DFT results

Formula; System; Functional; Remark; Thermodynamic transition level ε(+2/0) relative to the valence band maximum of amorphous InGaZnO4 [eV]
oxygen vacancy near the a-SiO2/a-InGaZnO4 interface (model 2); site with 1 Ga, 1 In and 1 Zn neighbors in amorphous InGaZnO4, 2.3 Å away from interface 1; r²SCAN; "one site in one model; one charge is only metastable; the glass itself may hold the carrier; the defect moves or rebonds away from this site; includes a wider rearrangement of the stack; not converged with the cell's size; an unsure charge correction; a lower structure may be missing; the same calculation in HSE06 missed its lab check"; 2.34